At the DFT (r2SCAN) level, BaAg2Al2 (I4/mmm) shows a mean Bader effective charge QB of Ba of 1.26 e, a mean Bader effective charge QB of Ag of -1.53 e and a mean Bader effective charge QB of Al of 0.90 e. At the DFT (r2SCAN) level, FeIr8 (I4/mmm) shows a mean Bader effective charge QB of Fe of 0.84 e and a mean Bader effective charge QB of Ir of -0.11 e.